Relaxed structures from a DFT study of Ca at the coincidence interface of Cu(111) with Ru(0001)

They can include metastable forms and reference structures, such as a clean host or a free molecule. Learned potentials proposed many of the starting structures, and made any amorphous part.

A periodic cell (CaCu107), relaxed in r2SCAN:
108
Lattice="10.727 0 0 0 10.727 0 0 0 10.727" pbc="T T T"
Cu 3.596 0.001 0
Ca 7.151 0 0
Cu 1.786 1.785 0
Cu 5.264 1.887 0.003
Cu 9.038 1.887 0.001
Cu 0.037 3.615 0.001
Cu 3.536 3.614 0
Cu 7.151 3.552 0.002
Cu 1.787 5.363 0
Cu 5.367 5.362 0
Cu 8.935 5.364 0
Cu 0.039 7.112 0
Cu 3.537 7.111 0
Cu 5.264 8.84 -0.001
Cu 1.788 8.941 0
Cu 10.705 10.725 0
Cu 1.785 0 1.785
Cu 0.02 1.803 1.802
Cu 3.553 1.802 1.803
Cu 1.788 3.583 1.798
Cu 5.348 3.597 1.805
Cu 8.953 3.6 1.803
Cu 0.007 5.364 1.798
Cu 3.568 5.364 1.798
Cu 7.15 5.364 1.783
Cu 1.787 7.143 1.797
Cu 5.348 7.13 1.803
Cu 8.953 7.128 1.803
Cu 0.021 8.924 1.802
Cu 3.553 8.924 1.802
Cu 5.266 0 1.887
Cu 9.037 0 1.887
Cu 7.152 1.886 1.889
Cu 7.15 8.841 1.887
Cu 0.038 0 3.615
Cu 3.536 0 3.614
Cu 1.787 1.797 3.584
Cu 5.348 1.803 3.599
Cu 8.953 1.803 3.598
Cu 0.007 3.583 3.583
Cu 3.567 3.583 3.584
Cu 7.151 3.616 3.615
Cu 1.787 5.364 3.583
Cu 5.353 5.364 3.583
Cu 8.949 5.364 3.584
Cu 0.007 7.144 3.583
Cu 3.568 7.143 3.584
Cu 7.151 7.112 3.615
Cu 1.788 8.929 3.583
Cu 5.348 8.924 3.598
Cu 8.953 8.924 3.598
Cu 7.151 10.725 3.555
Cu 1.787 0 5.364
Cu 5.366 -0.001 5.365
Cu 8.935 0 5.362
Cu 0.007 1.797 5.363
Cu 3.568 1.798 5.364
Cu 7.151 1.786 5.362
Cu 1.786 3.582 5.363
Cu 5.354 3.584 5.364
Cu 8.949 3.583 5.364
Cu 0.007 5.364 5.364
Cu 3.568 5.362 5.364
Cu 7.151 5.363 5.364
Cu 1.788 7.144 5.364
Cu 5.353 7.143 5.364
Cu 8.948 7.143 5.364
Cu 0.007 8.928 5.363
Cu 3.568 8.929 5.364
Cu 7.151 8.94 5.365
Cu 0.039 -0.001 7.113
Cu 3.536 -0.001 7.112
Cu 1.787 1.797 7.144
Cu 5.349 1.802 7.129
Cu 8.953 1.803 7.129
Cu 0.007 3.583 7.143
Cu 3.568 3.582 7.144
Cu 7.15 3.614 7.112
Cu 1.788 5.363 7.144
Cu 5.353 5.363 7.143
Cu 8.948 5.362 7.144
Cu 0.008 7.144 7.143
Cu 3.568 7.143 7.144
Cu 7.15 7.111 7.112
Cu 1.788 8.93 7.144
Cu 5.349 8.923 7.129
Cu 8.953 8.924 7.128
Cu 7.15 0.001 7.172
Cu 5.264 0 8.84
Cu 9.036 0 8.84
Cu 7.152 1.886 8.84
Cu 7.149 8.841 8.838
Cu 1.79 0 8.942
Cu 0.022 1.803 8.925
Cu 3.553 1.803 8.925
Cu 1.787 3.583 8.93
Cu 5.348 3.598 8.924
Cu 8.954 3.596 8.924
Cu 0.007 5.363 8.929
Cu 3.567 5.363 8.929
Cu 7.151 5.362 8.944
Cu 1.787 7.143 8.929
Cu 5.348 7.127 8.924
Cu 8.954 7.129 8.922
Cu 0.022 8.924 8.924
Cu 3.554 8.923 8.925
Cu 7.15 7.175 10.726
Cu 9.038 8.839 10.724

A periodic cell (CaCu108), relaxed in r2SCAN:
109
Lattice="10.727 0 0 0 10.727 0 0 0 10.727" pbc="T T T"
Cu 5.351 1.79 -0.001
Cu 8.928 1.792 0.002
Cu 10.725 3.583 0.002
Cu 10.723 7.16 0
Cu 3.58 10.726 0.002
Cu 3.746 3.748 0.055
Cu 8.769 8.765 0.053
Ca 0.892 0.889 0.898
Cu 8.765 3.745 1.739
Cu 3.744 8.766 1.735
Cu 8.929 0.002 1.789
Cu 3.58 1.789 1.789
Cu 7.157 1.791 1.791
Cu 1.788 3.584 1.792
Cu 5.399 3.59 1.821
Cu 3.585 5.405 1.823
Cu 7.106 5.407 1.804
Cu 10.722 5.353 1.791
Cu 5.405 7.109 1.802
Cu 8.924 7.113 1.822
Cu 1.786 7.162 1.789
Cu 7.111 8.928 1.82
Cu 10.722 8.934 1.788
Cu 5.35 10.725 1.79
Cu 10.313 2.208 2.211
Cu 2.207 10.31 2.214
Cu 1.788 1.789 3.585
Cu 5.399 1.823 3.59
Cu 3.571 3.576 3.576
Cu 7.138 3.603 3.603
Cu 1.818 5.405 3.589
Cu 5.36 5.365 3.599
Cu 8.91 5.375 3.604
Cu 3.598 7.142 3.603
Cu 10.69 7.113 3.588
Cu 7.149 7.153 3.598
Cu 5.371 8.915 3.602
Cu 8.938 8.943 3.576
Cu 7.109 10.696 3.589
Cu 10.725 10.726 3.584
Cu 8.764 1.738 3.746
Cu 1.73 8.765 3.749
Cu 3.748 0.057 3.751
Cu 0.051 3.751 3.752
Cu 3.585 1.823 5.404
Cu 7.106 1.803 5.408
Cu 10.723 1.791 5.354
Cu 1.817 3.591 5.404
Cu 5.36 3.598 5.366
Cu 8.911 3.603 5.376
Cu 3.594 5.365 5.365
Cu 7.138 5.374 5.374
Cu 10.71 5.41 5.41
Cu 1.798 7.109 5.41
Cu 5.37 7.146 5.375
Cu 8.915 7.154 5.365
Cu 3.597 8.915 5.375
Cu 7.149 8.919 5.365
Cu 10.691 8.928 5.404
Cu 1.786 10.724 5.353
Cu 5.404 10.714 5.409
Cu 8.925 10.696 5.403
Cu 5.403 1.802 7.111
Cu 8.925 1.822 7.113
Cu 3.599 3.603 7.142
Cu 10.691 3.588 7.112
Cu 1.799 5.407 7.111
Cu 5.37 5.375 7.143
Cu 7.14 7.143 7.144
Cu 10.711 7.111 7.112
Cu 1.815 8.928 7.115
Cu 8.911 8.915 7.142
Cu 3.583 10.696 7.113
Cu 7.105 10.716 7.109
Cu 10.723 0 7.163
Cu 1.786 1.791 7.16
Cu 7.148 3.598 7.153
Cu 8.915 5.365 7.153
Cu 3.593 7.153 7.154
Cu 5.36 8.92 7.152
Cu 8.763 0.054 8.763
Cu 3.74 1.737 8.768
Cu 1.732 3.744 8.768
Cu 0.047 8.77 8.773
Cu 1.784 0.002 8.933
Cu 7.111 1.822 8.928
Cu 10.724 1.79 8.933
Cu 5.371 3.603 8.915
Cu 8.938 3.577 8.942
Cu 3.598 5.375 8.915
Cu 7.149 5.364 8.92
Cu 10.693 5.401 8.928
Cu 1.817 7.115 8.928
Cu 8.91 7.139 8.915
Cu 5.36 7.153 8.919
Cu 3.571 8.944 8.941
Cu 7.139 8.915 8.915
Cu 5.399 10.696 8.929
Cu 2.203 2.208 10.316
Cu 10.298 10.319 10.308
Cu 7.161 -0.001 10.726
Cu 7.109 3.588 10.695
Cu 1.787 5.353 10.726
Cu 5.403 5.408 10.715
Cu 8.925 5.4 10.696
Cu 3.585 7.114 10.693
Cu 7.107 7.109 10.716
Cu 1.783 8.933 10.726
Cu 5.399 8.929 10.695

A periodic cell (CaCu90Ru48), relaxed in r2SCAN with the first 25 atoms held:
139
Lattice="8.8487 2.1895 0 -6.3205 6.5684 0 0 0 23.3596" pbc="T T T"
Ru 1.865 1.82 19.224
Ru -0.64 2.51 19.224
Ru 6.286 2.876 19.211
Ru 3.736 3.631 19.201
Ru 1.248 4.398 19.211
Ru -1.245 5.075 19.206
Ru 5.706 5.415 19.201
Ru -3.764 5.81 19.211
Ru 3.176 6.228 19.201
Ru -6.305 6.564 19.224
Ru 0.625 6.946 19.206
Ru -1.931 7.631 19.206
Cu 0.414 1.442 21.442
Cu 3.009 1.428 21.478
Cu 5.542 1.465 21.459
Cu 1.751 3.516 21.503
Cu -0.872 3.696 21.478
Cu 6.797 3.752 21.503
Cu 0.398 5.747 21.459
Cu -4.779 5.815 21.503
Cu -2.171 5.871 21.459
Cu 1.633 7.959 21.478
Cu 4.341 3.645 21.597
Cu -3.459 3.742 21.597
Cu 2.886 5.696 21.597
Cu 1.668 0.768 0.163
Cu 0.378 2.926 0.166
Cu 2.949 2.932 0.215
Cu 5.509 2.924 0.228
Cu 8.001 2.919 0.167
Cu -2.139 2.953 0.209
Cu -0.895 5.131 0.181
Cu 1.627 5.084 0.227
Cu -3.413 5.174 0.22
Cu -2.107 7.333 0.183
Cu 0.405 7.282 0.184
Cu 2.912 7.295 0.212
Cu 4.191 5.124 0.272
Cu -0.885 2.223 2.236
Cu 1.644 2.242 2.24
Cu 6.729 2.214 2.249
Cu -5.92 6.615 2.235
Cu -3.402 6.636 2.245
Cu -0.875 6.609 2.243
Cu 4.191 2.238 2.258
Cu -2.155 4.425 2.254
Cu 0.363 4.411 2.252
Cu 2.906 4.418 2.283
Cu 5.447 4.415 2.279
Cu 1.653 6.598 2.261
Cu 4.178 6.619 2.276
Cu 0.366 1.54 4.288
Cu 2.901 1.544 4.298
Cu 5.44 1.524 4.299
Cu -3.422 3.714 4.319
Cu -0.903 3.712 4.304
Cu 1.627 3.722 4.319
Cu 4.165 3.718 4.33
Cu 6.697 3.699 4.304
Cu -4.673 5.92 4.303
Cu -2.154 5.91 4.293
Cu 0.378 5.902 4.304
Cu 2.907 5.908 4.331
Cu 1.664 8.097 4.296
Cu 1.604 0.86 6.325
Cu -2.176 2.971 6.343
Cu -3.424 5.2 6.349
Cu -0.9 5.206 6.345
Cu -2.17 7.399 6.332
Cu 0.406 7.404 6.322
Cu 0.342 3.034 6.373
Cu 2.874 3.028 6.378
Cu 5.411 2.995 6.374
Cu 7.956 3.014 6.363
Cu 1.632 5.213 6.385
Cu 4.157 5.196 6.397
Cu 2.925 7.403 6.376
Cu -2.166 4.412 8.34
Cu -3.506 6.717 8.325
Cu -0.854 6.741 8.316
Cu 0.352 0.141 8.437
Cu -0.916 2.292 8.443
Cu 4.086 2.292 8.42
Cu 6.688 2.319 8.413
Cu 1.56 2.358 8.432
Cu 0.343 4.554 8.45
Cu 1.683 6.727 8.422
Cu 5.391 4.439 8.455
Cu 2.875 4.513 8.465
Cu 4.194 6.676 8.461
Cu 5.355 1.802 10.42
Cu 2.686 1.641 10.46
Cu -3.447 3.606 10.523
Cu -0.741 3.698 10.495
Cu -4.864 5.89 10.49
Ca -2.166 5.955 10.546
Cu 0.505 6.148 10.455
Cu 1.518 8.274 10.544
Cu 0.336 1.537 10.571
Cu 4.02 3.75 10.579
Cu 6.693 3.848 10.553
Cu 1.608 3.9 10.558
Cu 2.933 5.981 10.576
Ru 3.431 2.15 12.809
Ru 0.841 2.862 12.803
Ru 7.817 3.232 12.813
Ru -1.717 3.606 12.814
Ru 5.298 3.98 12.814
Ru 2.751 4.686 12.835
Ru 0.194 5.378 12.819
Ru 4.623 6.571 12.809
Ru -4.814 6.922 12.795
Ru 2.118 7.235 12.805
Ru -0.384 7.953 12.811
Ru -2.319 6.182 13.023
Ru 1.905 1.798 14.936
Ru -0.627 2.516 14.938
Ru 6.323 2.886 14.931
Ru 5.68 5.436 14.942
Ru 0.645 6.889 14.922
Ru 2.536 8.718 14.936
Ru 3.8 3.622 14.954
Ru 1.273 4.337 14.952
Ru -1.246 5.048 14.971
Ru -3.814 5.798 14.985
Ru 3.164 6.167 14.959
Ru -1.881 7.657 14.971
Ru 3.364 2.166 17.11
Ru 0.838 2.896 17.1
Ru 7.792 3.251 17.094
Ru -1.688 3.612 17.106
Ru 5.262 3.979 17.114
Ru 2.734 4.725 17.116
Ru 0.212 5.454 17.087
Ru -2.311 6.177 17.091
Ru 4.641 6.536 17.123
Ru -4.846 6.914 17.11
Ru 2.106 7.276 17.097
Ru -0.416 7.997 17.085

A periodic cell (CaCu90Ru48), relaxed in r2SCAN with the first 25 atoms held:
139
Lattice="8.8487 2.1895 0 -6.3205 6.5684 0 0 0 23.3596" pbc="T T T"
Ru 1.865 1.82 19.224
Ru -0.64 2.51 19.224
Ru 6.286 2.876 19.211
Ru 3.736 3.631 19.201
Ru 1.248 4.398 19.211
Ru -1.245 5.075 19.206
Ru 5.706 5.415 19.201
Ru -3.764 5.81 19.211
Ru 3.176 6.228 19.201
Ru -6.305 6.564 19.224
Ru 0.625 6.946 19.206
Ru -1.931 7.631 19.206
Cu 0.414 1.442 21.442
Cu 3.009 1.428 21.478
Cu 5.542 1.465 21.459
Cu 1.751 3.516 21.503
Cu -0.872 3.696 21.478
Cu 6.797 3.752 21.503
Cu 0.398 5.747 21.459
Cu -4.779 5.815 21.503
Cu -2.171 5.871 21.459
Cu 1.633 7.959 21.478
Cu 4.341 3.645 21.597
Cu -3.459 3.742 21.597
Cu 2.886 5.696 21.597
Cu 1.717 0.685 0.164
Cu 0.425 2.846 0.167
Cu 5.558 2.849 0.216
Cu 8.052 2.841 0.164
Cu -2.087 2.878 0.216
Cu 2.996 2.851 0.208
Cu 1.674 5.002 0.222
Cu -3.359 5.095 0.232
Cu -0.845 5.055 0.187
Cu 0.454 7.206 0.18
Cu 2.965 7.216 0.211
Cu -2.059 7.254 0.181
Cu 4.241 5.045 0.269
Cu -0.786 2.069 2.241
Cu 1.74 2.082 2.234
Cu 4.287 2.092 2.248
Cu 6.821 2.07 2.243
Cu -5.825 6.46 2.236
Cu -0.782 6.462 2.244
Cu -2.056 4.277 2.268
Cu 0.457 4.257 2.25
Cu 2.998 4.266 2.267
Cu 5.544 4.269 2.277
Cu 1.745 6.447 2.251
Cu -3.302 6.485 2.256
Cu 4.277 6.467 2.278
Cu 0.521 1.298 4.295
Cu 3.058 1.324 4.297
Cu -3.276 3.498 4.335
Cu -0.757 3.483 4.314
Cu 1.767 3.481 4.293
Cu 4.297 3.51 4.311
Cu 6.841 3.494 4.31
Cu -4.525 5.693 4.306
Cu -2.01 5.691 4.315
Cu 0.508 5.679 4.292
Cu 3.042 5.686 4.31
Cu -0.743 7.882 4.295
Cu 1.79 7.874 4.289
Cu 1.862 0.551 6.335
Cu 5.576 2.751 6.333
Cu 1.8 4.88 6.315
Cu 0.554 7.101 6.322
Cu 3.098 7.113 6.336
Cu -1.984 2.711 6.394
Cu 0.539 2.689 6.365
Cu 3.067 2.736 6.371
Cu 8.141 2.719 6.352
Cu -3.227 4.917 6.391
Cu -0.717 4.895 6.361
Cu 4.329 4.931 6.392
Cu -1.957 7.11 6.365
Cu 6.821 1.986 8.321
Cu 1.872 6.284 8.294
Cu -5.646 6.373 8.338
Cu 4.34 1.968 8.41
Cu 0.582 4.073 8.389
Cu 3.096 4.149 8.447
Cu -3.139 6.33 8.45
Cu -0.631 6.305 8.399
Cu -0.698 1.898 8.48
Cu 1.859 1.954 8.454
Cu -1.93 4.109 8.453
Cu 5.594 4.166 8.456
Cu 4.385 6.369 8.46
Cu 0.723 5.405 10.374
Cu -0.843 7.661 10.411
Cu 3.084 1.125 10.544
Cu -0.607 3.317 10.546
Cu 4.364 3.285 10.546
Cu 6.748 3.463 10.534
Cu -1.747 5.447 10.524
Cu 3.305 5.532 10.51
Cu -4.267 5.589 10.541
Ca 1.856 7.808 10.527
Cu 0.654 1.327 10.553
Cu -3.146 3.415 10.589
Cu 1.979 3.39 10.565
Ru -1.028 1.107 12.832
Ru 5.907 1.492 12.841
Ru 3.356 2.214 12.82
Ru 0.808 2.918 12.81
Ru -1.715 3.67 12.831
Ru 5.279 4.029 12.823
Ru 2.702 4.725 12.818
Ru 0.165 5.5 12.812
Ru -2.367 6.254 12.814
Ru 4.588 6.552 12.815
Ru -4.862 6.923 12.799
Ru 2.108 7.255 12.992
Ru 4.404 1.1 14.929
Ru 1.877 1.826 14.939
Ru 6.308 2.926 14.945
Ru 3.78 3.655 14.943
Ru 1.24 4.379 14.924
Ru -1.291 5.11 14.93
Ru -3.807 5.831 14.942
Ru -0.004 0.015 14.975
Ru -0.651 2.557 14.961
Ru 5.672 5.466 14.965
Ru 3.161 6.186 14.989
Ru 0.596 6.93 14.957
Ru 3.356 2.18 17.094
Ru 0.83 2.915 17.099
Ru 7.779 3.271 17.113
Ru -1.694 3.64 17.104
Ru 5.25 3.995 17.118
Ru 2.719 4.733 17.118
Ru 0.193 5.466 17.084
Ru -2.321 6.195 17.078
Ru 4.638 6.558 17.125
Ru -4.845 6.924 17.108
Ru 2.093 7.291 17.111
Ru -0.44 8.017 17.088

A periodic cell (CaCu90Ru48), relaxed in r2SCAN with the first 25 atoms held:
139
Lattice="8.8487 2.1895 0 -6.3205 6.5684 0 0 0 23.3596" pbc="T T T"
Ru 1.865 1.82 19.224
Ru -0.64 2.51 19.224
Ru 6.286 2.876 19.211
Ru 3.736 3.631 19.201
Ru 1.248 4.398 19.211
Ru -1.245 5.075 19.206
Ru 5.706 5.415 19.201
Ru -3.764 5.81 19.211
Ru 3.176 6.228 19.201
Ru -6.305 6.564 19.224
Ru 0.625 6.946 19.206
Ru -1.931 7.631 19.206
Cu 0.414 1.442 21.442
Cu 3.009 1.428 21.478
Cu 5.542 1.465 21.459
Cu 1.751 3.516 21.503
Cu -0.872 3.696 21.478
Cu 6.797 3.752 21.503
Cu 0.398 5.747 21.459
Cu -4.779 5.815 21.503
Cu -2.171 5.871 21.459
Cu 1.633 7.959 21.478
Cu 4.341 3.645 21.597
Cu -3.459 3.742 21.597
Cu 2.886 5.696 21.597
Cu 1.668 0.752 0.166
Cu -2.136 2.935 0.211
Cu 0.379 2.909 0.168
Cu 2.948 2.915 0.214
Cu 5.508 2.907 0.222
Cu 8.003 2.903 0.166
Cu -0.892 5.113 0.176
Cu 1.628 5.066 0.222
Cu -3.41 5.158 0.22
Cu -2.107 7.317 0.179
Cu 0.407 7.267 0.178
Cu 2.916 7.282 0.207
Cu 4.192 5.107 0.269
Cu -0.879 2.187 2.242
Cu 1.645 2.209 2.248
Cu 6.726 2.187 2.24
Cu -2.147 4.392 2.249
Cu 0.369 4.378 2.25
Cu -5.919 6.586 2.239
Cu -3.399 6.605 2.245
Cu -0.872 6.575 2.229
Cu 1.659 6.573 2.244
Cu 4.188 2.205 2.255
Cu 2.906 4.387 2.276
Cu 5.45 4.381 2.272
Cu 4.184 6.591 2.269
Cu 0.378 1.487 4.317
Cu 2.9 1.495 4.311
Cu 5.437 1.468 4.281
Cu -3.412 3.668 4.304
Cu -0.887 3.659 4.301
Cu 1.632 3.674 4.324
Cu 4.162 3.669 4.313
Cu 6.7 3.659 4.306
Cu -4.669 5.879 4.3
Cu -2.145 5.862 4.283
Cu 0.394 5.863 4.279
Cu 2.91 5.869 4.31
Cu 1.649 8.062 4.284
Cu -2.157 2.934 6.348
Cu 5.411 2.909 6.322
Cu -3.416 5.146 6.327
Cu 4.157 5.138 6.348
Cu -0.855 5.151 6.295
Cu -2.174 7.326 6.342
Cu 0.388 7.341 6.328
Cu 2.889 7.371 6.32
Cu 1.63 0.782 6.387
Cu 0.36 2.956 6.401
Cu 2.878 2.964 6.389
Cu 7.951 2.968 6.385
Cu 1.651 5.155 6.375
Cu 5.404 4.326 8.324
Cu -2.085 4.445 8.29
Cu -0.88 6.633 8.326
Cu 4.106 6.644 8.317
Cu 4.094 2.208 8.413
Cu 6.671 2.228 8.414
Cu 0.405 4.447 8.43
Cu -3.452 6.569 8.429
Cu 1.647 6.654 8.402
Cu 1.604 2.244 8.486
Cu -0.934 2.254 8.514
Cu 2.921 4.45 8.482
Cu -5.975 6.651 8.452
Cu 5.304 1.529 10.422
Cu -2.042 5.93 10.357
Cu 0.358 6.035 10.42
Cu 2.785 1.34 10.535
Ca -3.393 3.659 10.51
Cu -4.856 5.874 10.522
Cu 1.55 8.13 10.525
Cu 0.324 1.54 10.592
Cu 4.052 3.542 10.579
Cu 6.657 3.58 10.554
Cu 1.7 3.713 10.552
Cu -0.671 3.796 10.561
Cu 2.758 5.93 10.553
Ru 3.41 2.167 12.833
Ru 0.833 2.874 12.823
Ru 7.82 3.24 12.819
Ru 2.769 4.689 12.812
Ru 0.207 5.391 12.825
Ru -2.332 6.175 12.822
Ru -4.833 6.928 12.821
Ru 2.127 7.237 12.82
Ru -0.373 7.988 12.826
Ru -1.678 3.604 12.882
Ru 5.293 3.967 12.854
Ru 4.595 6.576 12.924
Ru 6.327 2.885 14.949
Ru 1.27 4.348 14.947
Ru -1.266 5.083 14.925
Ru 0.642 6.896 14.922
Ru -1.888 7.641 14.925
Ru 2.537 8.725 14.948
Ru 1.905 1.802 14.95
Ru -0.629 2.517 14.962
Ru 3.791 3.626 14.967
Ru 5.686 5.434 14.968
Ru -3.785 5.82 14.964
Ru 3.16 6.165 14.982
Ru 3.369 2.162 17.103
Ru 0.84 2.901 17.104
Ru 7.79 3.253 17.101
Ru -1.683 3.625 17.104
Ru 5.261 3.98 17.121
Ru 2.731 4.725 17.12
Ru 0.206 5.457 17.078
Ru -2.308 6.181 17.083
Ru 4.644 6.546 17.123
Ru -4.842 6.913 17.107
Ru 2.101 7.279 17.104
Ru -0.425 7.993 17.08

A periodic cell (CaCu90Ru48), relaxed in r2SCAN with the first 25 atoms held:
139
Lattice="8.8487 2.1895 0 -6.3205 6.5684 0 0 0 23.3596" pbc="T T T"
Ru 1.865 1.82 19.224
Ru -0.64 2.51 19.224
Ru 6.286 2.876 19.211
Ru 3.736 3.631 19.201
Ru 1.248 4.398 19.211
Ru -1.245 5.075 19.206
Ru 5.706 5.415 19.201
Ru -3.764 5.81 19.211
Ru 3.176 6.228 19.201
Ru -6.305 6.564 19.224
Ru 0.625 6.946 19.206
Ru -1.931 7.631 19.206
Cu 0.414 1.442 21.442
Cu 3.009 1.428 21.478
Cu 5.542 1.465 21.459
Cu 1.751 3.516 21.503
Cu -0.872 3.696 21.478
Cu 6.797 3.752 21.503
Cu 0.398 5.747 21.459
Cu -4.779 5.815 21.503
Cu -2.171 5.871 21.459
Cu 1.633 7.959 21.478
Cu 4.341 3.645 21.597
Cu -3.459 3.742 21.597
Cu 2.886 5.696 21.597
Cu 1.681 0.788 0.162
Cu 0.392 2.948 0.167
Cu 5.525 2.945 0.223
Cu 8.017 2.941 0.164
Cu -2.122 2.974 0.208
Cu 2.962 2.954 0.211
Cu 1.639 5.106 0.23
Cu -3.399 5.193 0.216
Cu -0.88 5.152 0.182
Cu 0.418 7.305 0.184
Cu 2.925 7.317 0.212
Cu -2.092 7.352 0.178
Cu 4.202 5.144 0.267
Cu -0.854 2.266 2.241
Cu 1.67 2.282 2.236
Cu 4.218 2.275 2.245
Cu 6.76 2.262 2.242
Cu -5.894 6.656 2.233
Cu -3.373 6.673 2.238
Cu -0.847 6.65 2.243
Cu -2.127 4.465 2.253
Cu 0.388 4.453 2.26
Cu 2.929 4.458 2.278
Cu 5.473 4.457 2.267
Cu 1.677 6.641 2.261
Cu 4.205 6.656 2.27
Cu 0.414 1.599 4.293
Cu 2.943 1.597 4.285
Cu 5.493 1.593 4.281
Cu -3.382 3.772 4.316
Cu -0.863 3.775 4.319
Cu 1.663 3.781 4.32
Cu 4.202 3.766 4.305
Cu 6.731 3.781 4.297
Cu -4.634 5.974 4.292
Cu -2.11 5.967 4.29
Cu 0.414 5.965 4.314
Cu 2.939 5.966 4.319
Cu 1.696 8.162 4.294
Cu -0.866 0.934 6.326
Cu 1.679 0.918 6.328
Cu 4.2 5.239 6.345
Cu -3.366 5.279 6.336
Cu -2.078 7.489 6.293
Cu 0.451 7.485 6.349
Cu 2.957 7.478 6.347
Cu -2.128 3.094 6.392
Cu 0.395 3.106 6.386
Cu 2.919 3.092 6.362
Cu 5.475 3.092 6.357
Cu -0.85 5.286 6.37
Cu 1.678 5.29 6.389
Cu 0.365 0.271 8.332
Cu 4.228 6.694 8.325
Cu -3.312 6.818 8.292
Cu 1.635 2.402 8.436
Cu 4.188 2.427 8.373
Cu 6.733 2.432 8.416
Cu -2.122 4.602 8.449
Cu -0.792 6.825 8.36
Cu -0.874 2.438 8.475
Cu 0.421 4.63 8.451
Cu 2.923 4.581 8.454
Cu 5.46 4.57 8.465
Cu 1.745 6.827 8.458
Cu 2.911 1.775 10.408
Cu 5.348 1.806 10.434
Cu -1.904 6.14 10.389
Cu -0.746 3.999 10.542
Ca -4.612 6.012 10.514
Cu 0.5 6.214 10.495
Cu 1.523 8.347 10.535
Cu 0.317 1.759 10.563
Cu -3.214 3.776 10.568
Cu 1.655 3.883 10.559
Cu 4.152 3.92 10.557
Cu 6.714 3.89 10.562
Cu 2.917 5.977 10.572
Ru 3.404 2.152 12.824
Ru 0.847 2.868 12.822
Ru 7.826 3.209 12.801
Ru -1.71 3.576 12.828
Ru 5.301 3.966 12.83
Ru 2.751 4.678 12.835
Ru 0.196 5.376 12.832
Ru -2.337 6.15 12.845
Ru 2.113 7.23 12.805
Ru -0.382 7.941 12.817
Ru 1.472 0.38 12.94
Ru 4.616 6.502 12.872
Ru -0.634 2.508 14.943
Ru 6.322 2.869 14.928
Ru -1.269 5.058 14.928
Ru 0.635 6.884 14.943
Ru -1.893 7.623 14.912
Ru 1.905 1.798 14.969
Ru 3.793 3.615 14.956
Ru 1.269 4.339 14.954
Ru 5.683 5.423 14.964
Ru -3.791 5.785 14.961
Ru 3.154 6.159 14.972
Ru 2.519 8.705 14.97
Ru 3.371 2.157 17.104
Ru 0.835 2.896 17.107
Ru 7.786 3.249 17.103
Ru -1.687 3.615 17.098
Ru 5.26 3.97 17.116
Ru 2.731 4.719 17.121
Ru 0.202 5.447 17.079
Ru -2.311 6.174 17.085
Ru 4.639 6.536 17.125
Ru -4.843 6.903 17.112
Ru 2.1 7.268 17.107
Ru -0.429 7.99 17.076
